Formula, Space group, Theory, Result
C13H15NO3, P-1, r²SCAN+rVV10, avg. Bader charge (C) 0.29 e; avg. Bader charge (H) 0.08 e; avg. Bader charge (O) -1.21 e; avg. Bader charge (N) -1.36 e
Cr3SeI4Cl3, P3m1, r²SCAN+U+rVV10, avg. Bader charge (Cr) 1.37 e; avg. Bader charge (Se) -0.66 e; avg. Bader charge (I) -0.40 e; avg. Bader charge (Cl) -0.62 e
FeHfSi2, Immm, r2SCAN meta-GGA, avg. Bader charge (Hf) 1.50 e; avg. Bader charge (Fe) -0.29 e; avg. Bader charge (Si) -0.61 e
C11H8N2, Cc, r²SCAN+rVV10, avg. Bader charge (C) 0.17 e; avg. Bader charge (H) 0.11 e; avg. Bader charge (N) -1.35 e
CoMg2Cl6, P-31m, r²SCAN+U+rVV10, avg. Bader charge (Mg) 1.74 e; avg. Bader charge (Co) 1.27 e; avg. Bader charge (Cl) -0.79 e
PdLaCa2, Cmcm, r2SCAN meta-GGA, avg. Bader charge (Ca) 1.15 e; avg. Bader charge (La) 0.12 e; avg. Bader charge (Pd) -2.35 e
Ga2Co2La2N, C2/m, r2SCAN meta-GGA, avg. Bader charge (La) 1.51 e; avg. Bader charge (Co) -0.18 e; avg. Bader charge (Ga) -0.59 e; avg. Bader charge (N) -1.50 e
CdK2I4, P2_1/m, r²SCAN+rVV10, avg. Bader charge (K) 0.85 e; avg. Bader charge (Cd) 0.80 e; avg. Bader charge (I) -0.62 e
Pt3Y2P, Fmmm, r2SCAN meta-GGA, avg. Bader charge (Y) 1.89 e; avg. Bader charge (Pt) -1.10 e; avg. Bader charge (P) -0.49 e
Ce4LiGe4, Pnma, r2SCAN meta-GGA, avg. Bader charge (Li) 0.86 e; avg. Bader charge (Ce) 1.35 e; avg. Bader charge (Ge) -1.57 e
Al10Ru2Y, Cmcm, r2SCAN meta-GGA, avg. Bader charge (Y) 1.59 e; avg. Bader charge (Ru) -5.41 e; avg. Bader charge (Al) 0.92 e
C16H10CuN12, P-1, r²SCAN+rVV10, avg. Bader charge (Cu) 1.22 e; avg. Bader charge (C) 0.71 e; avg. Bader charge (N) -1.19 e; avg. Bader charge (H) 0.18 e
In4CuMg, I4/mcm, r2SCAN meta-GGA, avg. Bader charge (Mg) 1.51 e; avg. Bader charge (Cu) -0.72 e; avg. Bader charge (In) -0.20 e
CaY3Mg8, P3m1, r2SCAN meta-GGA, avg. Bader charge (Ca) 1.26 e; avg. Bader charge (Y) 1.12 e
Pt3CdO6, Cmmm, r2SCAN meta-GGA, avg. Bader charge (Cd) 1.34 e; avg. Bader charge (Pt) 1.40 e; avg. Bader charge (O) -0.93 e
Pm2CN2S2, C2/m, r2SCAN meta-GGA, avg. Bader charge (Pm) 2.06 e; avg. Bader charge (C) 1.78 e; avg. Bader charge (N) -1.65 e; avg. Bader charge (S) -1.30 e
Mg2NiPt, Cmmm, r2SCAN meta-GGA, avg. Bader charge (Mg) 1.59 e; avg. Bader charge (Ni) -1.11 e; avg. Bader charge (Pt) -2.08 e
Hg3K2Si2S8, C2, r²SCAN+rVV10, avg. Bader charge (K) 0.84 e; avg. Bader charge (Hg) 0.58 e; avg. Bader charge (Si) 2.69 e; avg. Bader charge (S) -1.10 e
VSb, Pmma, r²SCAN+rVV10, avg. Bader charge (V) 0.54 e; avg. Bader charge (Sb) -0.54 e
Al8Cr4Y, I4/mmm, r2SCAN meta-GGA, avg. Bader charge (Y) 1.60 e; avg. Bader charge (Cr) -0.52 e; avg. Bader charge (Al) 0.06 e
Sc2Ir4AlSi3, P-4m2, r2SCAN meta-GGA, avg. Bader charge (Sc) 1.71 e; avg. Bader charge (Ir) -2.32 e; avg. Bader charge (Al) 2.09 e; avg. Bader charge (Si) 1.25 e
C10H12Cl2O4, P2_1/c, r²SCAN+rVV10, avg. Bader charge (C) 0.42 e; avg. Bader charge (H) 0.10 e; avg. Bader charge (O) -1.18 e; avg. Bader charge (Cl) -0.32 e
Ni2MgH3, Cmce, r2SCAN meta-GGA, avg. Bader charge (Mg) 1.64 e; avg. Bader charge (Ni) -0.19 e; avg. Bader charge (H) -0.42 e
AlMnSc2C, P4/mmm, r2SCAN meta-GGA, avg. Bader charge (Sc) 1.53 e; avg. Bader charge (Mn) 0.32 e; avg. Bader charge (Al) -1.33 e; avg. Bader charge (C) -2.05 e